Calculated properties

With r2SCAN+U, we obtain for CuNi2Ti3(PO4)6 [P1] an electron occupation of the 3d subshell per copper atom of 9.1, an occupied Cu 3d band centre relative to the VBM of -3.17 eV, an electron occupation of the 3d subshell per nickel atom of 8.2, an occupied Ni 3d band centre relative to the VBM of -3.51 eV, an electron occupation of the 3d subshell per titanium atom of 1.9 and an occupied Ti 3d band centre relative to the VBM of -4.79 eV.

With DFT-r2SCAN, we obtain for La2RuAg [Fm-3m] an electron occupation of the 5d subshell per lanthanum atom of 2.2, a mean energy of the filled lanthanum 5d states measured from the Fermi level of -2.00 eV, an electron occupation of the 4f subshell per lanthanum atom of 0.2, a mean energy of the filled lanthanum 4f states measured from the Fermi level of -1.49 eV, an electron occupation of the 4d subshell per ruthenium atom of 7.5 and a mean energy of the filled ruthenium 4d states measured from the Fermi level of -1.54 eV.

With DFT-r2SCAN, we obtain for ScTi2 [Pmmn] an electron occupation of the 3d subshell per scandium atom of 2.0, a mean energy of the filled scandium 3d states measured from the Fermi level of -1.15 eV, an electron occupation of the 3d subshell per titanium atom of 2.9 and a mean energy of the filled titanium 3d states measured from the Fermi level of -1.02 eV.

Calculations on C14H32Br6P2Se [P-1] with r2SCAN+rVV10 yield an electron occupation of the 4p subshell per bromine atom of 5.3 and an occupied Br 4p band centre relative to the VBM of -2.45 eV.

Calculations on HgMnTe2 [R3m] with r2SCAN+rVV10 yield an electron occupation of the 5d subshell per mercury atom of 10, a mean energy of the filled mercury 5d states measured from the Fermi level of -6.23 eV, an electron occupation of the 3d subshell per manganese atom of 5.5, a mean energy of the filled manganese 3d states measured from the Fermi level of -3.46 eV, an electron occupation of the 5s subshell per tellurium atom of 1.9 and a mean energy of the filled tellurium 5s states measured from the Fermi level of -11.46 eV.

Calculations on MgZr2Cu3 [P-3m1] with DFT-r2SCAN yield an electron occupation of the 4d subshell per zirconium atom of 3.4, a mean energy of the filled zirconium 4d states measured from the Fermi level of -2.02 eV, an electron occupation of the 3d subshell per copper atom of 9.7 and a mean energy of the filled copper 3d states measured from the Fermi level of -3.31 eV.

Calculations on Li2B6O9F2 [Cc] with DFT-r2SCAN yield an electron occupation of the 2p subshell per boron atom of 1.1, an occupied B 2p band centre relative to the VBM of -4.79 eV, an electron occupation of the 2p subshell per oxygen atom of 4.9, an occupied O 2p band centre relative to the VBM of -2.85 eV, an electron occupation of the 2p subshell per fluorine atom of 5.6 and an occupied F 2p band centre relative to the VBM of -3.06 eV.

With r2SCAN+U, we obtain for YCoFeO5 [P2_1/c] an electron occupation of the 2p subshell per oxygen atom of 5.0 and an occupied O 2p band centre relative to the VBM of -3.24 eV.

Calculations on YAgGa2 [Cmcm] with DFT-r2SCAN yield an electron occupation of the 4d subshell per yttrium atom of 2.1, a mean energy of the filled yttrium 4d states measured from the Fermi level of -2.47 eV, an electron occupation of the 4d subshell per silver atom of 9.7, a mean energy of the filled silver 4d states measured from the Fermi level of -5.58 eV, an electron occupation of the 4s subshell per gallium atom of 1.1 and a mean energy of the filled gallium 4s states measured from the Fermi level of -6.86 eV.

Calculations on Nb2Ni9Cu [P4/mmm] with DFT-r2SCAN yield an electron occupation of the 4d subshell per niobium atom of 4.4, a mean energy of the filled niobium 4d states measured from the Fermi level of -3.59 eV, an electron occupation of the 3d subshell per nickel atom of 8.8, a mean energy of the filled nickel 3d states measured from the Fermi level of -2.14 eV, an electron occupation of the 3d subshell per copper atom of 9.8 and a mean energy of the filled copper 3d states measured from the Fermi level of -2.62 eV.

With DFT-r2SCAN, we obtain for La3ScIn2 [Ibam] an electron occupation of the 5d subshell per lanthanum atom of 2.1, a mean energy of the filled lanthanum 5d states measured from the Fermi level of -1.22 eV, an electron occupation of the 4f subshell per lanthanum atom of 0.1, a mean energy of the filled lanthanum 4f states measured from the Fermi level of -0.75 eV, an electron occupation of the 3d subshell per scandium atom of 1.6 and a mean energy of the filled scandium 3d states measured from the Fermi level of -0.93 eV.

With DFT-r2SCAN, we obtain for Ag3Ga3Sn [P6_3/mmc] an electron occupation of the 5s subshell per tin atom of 1.7, a mean energy of the filled tin 5s states measured from the Fermi level of -7.02 eV, an electron occupation of the 5p subshell per tin atom of 2.8 and a mean energy of the filled tin 5p states measured from the Fermi level of -2.94 eV.